Simulation summary

At the HSE06 hybrid DFT level, a Cd_Mg center in ZnMgO2 (space group Pmc21) (an ordered alloy) shows a distance from the Cd atom to its nearest neighbour, O (charge 0) of 2.15 Å and a displacement of the Cd atom from the lattice site (charge 0) of 0.01 Å.
According to r2SCAN meta-GGA, a Cd_Ba center in rhombohedral TiBaO3 has a distance from the Cd atom to its nearest neighbour, O (charge +2) of 2.28 Å, a displacement of the Cd atom from the lattice site (charge +2) of 0.50 Å, a distance from the Cd atom to its nearest neighbour, O (charge 0) of 2.33 Å and a displacement of the Cd atom from the lattice site (charge 0) of 0.53 Å.